## IrNiSi<sub>4</sub> (R-3m, rhombohedral)
PBE results
remark: doubtful: it includes the strain energy of another functional's geometry
ΔE<sub>f</sub>: -0.40 eV per atom

## Zr<sub>4</sub>MgGeC<sub>2</sub> (P-6m2, hexagonal)
PBE results
ΔE<sub>f</sub>: -0.70 eV per atom